Formula & Case & Theory & Remark & Energy of the transition state with respect to a lone neutral passivated site and a free HF molecule [eV] \\
\hline
Si dangling bond back-bonded to two Si and one O near the HfSiO$_4$/Si(001) interface & 0.6 Å into the Si from interface 2, the lower (001) face of Si against HfSiO4, total charge 0, reaction: Si-H + HF → Si-F + H2 & HISS & one path at one site in one model; an end point may not be fully relaxed; more than one step, with one saddle converged; HSE06 and r2SCAN have different tops; not checked against measurements & 0.90 \\